Compound; System; Functional; Remark; E_rem, lowest value among the sites found, any ligands sourced from the surface [eV]
F-capped α-cristobalite SiO2 (101) facet (4.9 F per nm² before adsorption) loaded with 0.6 adsorbed HF per nm²; removal of one surface atom as SiF4(g), surface unit cell of 1.63 nm²; r2SCAN+rVV10; "not checked against measurements; a rebuilt layer, which a real surface needn't reach; an upper bound"; 5.19
initially bare RuAl(110), after adsorbing 4.0 I per nm²; removal of one surface atom as AlI3(g), 1.00 nm² cell; rev-vdW-DF2//r2SCAN+rVV10; "not checked against measurements; an upper bound; r2SCAN+rVV10's magnetism here may be an artefact"; 7.07
hydroxylated anatase TiO2 (001) slab, 4.7 terminal OH per nm², 3.1 OH per nm² replaced by F; removal of one surface atom as TiF4(g), surface unit cell of 1.28 nm²; HSE06//r2SCAN+rVV10; "not checked against measurements; a rebuilt layer, which a real surface needn't reach; an upper bound"; 5.80
Br-covered Ag(100) at a coverage of 3.0 Br atoms/nm², starting from the clean surface; removal of one surface atom as Ag(g), surface unit cell of 1.33 nm²; RPBE//r2SCAN+rVV10; "not checked against measurements; an upper bound"; 2.14
initially bare rutile SnO2(110), after adsorbing 3.1 HCl per nm²; removal of one surface atom as SnCl4(g), 1.29 nm² cell; r2SCAN+rVV10; "not checked against measurements; an upper bound; sensitive to the slab's thickness"; 8.07
Si(100)-(2×1):H,OH (one OH and one H per dimer, every OH on the same side of the row) after substituting Cl for 1.7 OH per nm²; removal of one surface atom as SiCl2(g), surface unit cell of 1.18 nm²; rev-vdW-DF2//r2SCAN+rVV10; "not checked against measurements; an upper bound"; 5.39
initially bare cubic TaN(100), after replacing 7.8 N per nm² by O; removal of one surface atom as NO(g), 0.77 nm² cell; r2SCAN+rVV10; "not checked against measurements; a rebuilt layer, which a real surface needn't reach; an upper bound; its electronic state is in doubt; the starting surface has a lower form"; 8.84
F-adsorbed InP(110) (θ = 8.2 F/nm², initially adsorbate-free surface); removal of one surface atom as InF(g), surface unit cell of 1.47 nm²; HSE06//r2SCAN+rVV10; "not checked against measurements; a rebuilt layer, which a real surface needn't reach; an upper bound"; 3.13
F-covered Al(111) at a coverage of 14.5 F atoms/nm², starting from the clean surface; removal of one surface atom as AlF3(g), surface unit cell of 0.83 nm²; rev-vdW-DF2//r2SCAN+rVV10; "not checked against measurements; a rebuilt layer, which a real surface needn't reach; an upper bound"; 2.23
HBr-adsorbed a-HfO2 (10.0 HBr/nm², initially bare surface); removal of one surface atom as H2O(g), surface unit cell of 1.20 nm²; rev-vdW-DF2//r2SCAN+rVV10; "not checked against measurements; a rebuilt layer, which a real surface needn't reach; an upper bound; one patch of a glass that a learned potential made"; 1.03
initially clean α-Al2O3(0001) surface after adsorption of 2.9 HBr molecules per nm²; removal of one surface atom as AlBr3(g), surface unit cell of 1.37 nm²; HSE06//r2SCAN+rVV10; "not checked against measurements; an upper bound"; 6.44
Br-covered Mo(110) at a coverage of 10.7 Br atoms/nm², starting from the clean surface; removal of one surface atom as MoBr5(g), surface unit cell of 0.84 nm²; r2SCAN+rVV10; "not checked against measurements; an upper bound"; 5.23
HF/hydroxylated In2O3(111) (bixbyite, 0.6 HF per nm² adsorbed on a surface with 3.4 bridging OH per nm²); removal of one surface atom as H2O(g), surface unit cell of 1.78 nm²; rev-vdW-DF2//r2SCAN+rVV10; "not checked against measurements; an upper bound"; 1.29
H-covered Ru(0001) at a coverage of 1.3 H atoms/nm², starting from the clean surface; removal of one surface atom as Ru(g), surface unit cell of 0.76 nm²; RPBE//r2SCAN+rVV10; "not checked against measurements; an upper bound"; 7.42
rearranged bare β-Ga2O3(010) after HBr adsorption to a coverage of 2.9 nm⁻²; removal of one surface atom as H2O(g), surface unit cell of 1.37 nm²; r2SCAN+rVV10; "not checked against measurements; an upper bound"; 2.08
initially bare amorphous InGaZnO4, after adsorbing 7.7 HCl per nm²; removal of one surface atom as ZnCl2(g), 1.16 nm² cell; RPBE//r2SCAN+rVV10; "not checked against measurements; a rebuilt layer, which a real surface needn't reach; an upper bound; one patch of a glass that a learned potential made"; 0.83
S-covered Cu(111) at a coverage of 1.5 S atoms/nm², starting from the clean surface; removal of one surface atom as Cu(g), surface unit cell of 0.66 nm²; rev-vdW-DF2//r2SCAN+rVV10; "not checked against measurements; an upper bound"; 4.09
initially bare Si0.5Ge0.5(100), with buckled dimers (p(2×2)), after adsorbing 13.1 Br per nm²; removal of one surface atom as GeBr3(g), surface unit cell of 1.23 nm²; rev-vdW-DF2//r2SCAN+rVV10; "not checked against measurements; a rebuilt layer, which a real surface needn't reach; an upper bound; one random arrangement of the alloy"; 1.93
H-covered Pd(111) at a coverage of 3.8 H atoms/nm², starting from the clean surface; removal of one surface atom as Pd(g), surface unit cell of 0.79 nm²; rev-vdW-DF2//r2SCAN+rVV10; "not checked against measurements; an upper bound; its electronic state is in doubt; r2SCAN+rVV10's magnetism here may be an artefact"; 5.04
4H-SiC(0001), with one H on each top Si atom, after adsorbing 6.1 HF per nm²; removal of one surface atom as SiF4(g), surface unit cell of 0.98 nm²; RPBE//r2SCAN+rVV10; "not checked against measurements; a rebuilt layer, which a real surface needn't reach; an upper bound; on the hexagonally stacked one of this polytype's two terraces"; 2.52
initially bare NiAl(110), after adsorbing 17.3 Br per nm²; removal of one surface atom as AlBr3(g), 0.92 nm² cell; rev-vdW-DF2//r2SCAN+rVV10; "not checked against measurements; a rebuilt layer, which a real surface needn't reach; an upper bound"; 0.22
initially unpassivated, dimerized germanium (100) in the buckled p(2×2) structure, after adsorbing 15.6 fluorine atoms per nm²; removal of one surface atom as GeF3(g), surface unit cell of 1.28 nm²; r2SCAN+rVV10; "not checked against measurements; a rebuilt layer, which a real surface needn't reach; an upper bound"; 2.86
rearranged form of amorphous Ta2O5 with OH, after adsorbing 3.1 HF per nm²; removal of one surface atom as H2O(g), 1.27 nm² cell; RPBE//r2SCAN+rVV10; "not checked against measurements; an upper bound; one patch of a glass that a learned potential made"; 0.59
surface formed by adsorbing HF on bare AlN(10-10) at an areal density of 4.3 nm⁻²; removal of one surface atom as AlF3(g), surface unit cell of 0.93 nm²; HSE06//r2SCAN+rVV10; "not checked against measurements; an upper bound"; 6.98
initially bare Ir(111), after adsorbing 5.2 S per nm²; removal of one surface atom as Ir(g), 0.76 nm² cell; rev-vdW-DF2//r2SCAN+rVV10; "not checked against measurements; an upper bound"; 9.40
rearranged form of bare C54-TiSi2(001), after adsorbing 5.1 H per nm²; removal of one surface atom as SiH4(g), surface unit cell of 1.57 nm²; r2SCAN+rVV10; "not checked against measurements; an upper bound"; 1.60
diamond (100) surface, initially bare with (2×1) symmetric dimers, with 2.0 × 10¹⁴ F atoms/cm² adsorbed; removal of one surface atom as CF(g), surface unit cell of 1.01 nm²; RPBE//r2SCAN+rVV10; "not checked against measurements; an upper bound; its electronic state is in doubt; r2SCAN+rVV10's magnetism here may be an artefact"; 7.69
GaN(0001), with OH on three in four of the top Ga atoms and H2O on the rest, after adsorbing 5.7 HCl per nm²; removal of one surface atom as GaCl3(g), 1.05 nm² cell; r2SCAN+rVV10; "not checked against measurements; a rebuilt layer, which a real surface needn't reach; an upper bound; the polar slab has an unscreened field; the starting surface has a lower form"; 3.31
I-covered Pt(111) at a coverage of 11.2 I atoms/nm², starting from the clean surface; removal of one surface atom as PtI2(g), surface unit cell of 0.80 nm²; r2SCAN+rVV10; "not checked against measurements; a rebuilt layer, which a real surface needn't reach; an upper bound"; 3.95